DFT results

DFT (r2SCAN) gives TaLi4NaO5 (C2/m) a nearest-neighbour bond length d(Li–O) of 1.92 angstrom, a nearest-neighbour bond length d(Ta–O) of 1.98 angstrom and a nearest-neighbour bond length d(Na–O) of 2.16 angstrom.